r2SCAN+D3(BJ) predicts that ZrHf2Se4Te2 (Cm) (at 2 GPa) has a maximum first-shell Te–neighbour separation r_max of 2.880 Å and a relative volume variation of -5.701 %.
r2SCAN+rVV10 gives Sn3Si (Pmma) (remark: doubtful: it includes the strain energy of another functional's geometry) a heat of formation of 0.1 eV/atom.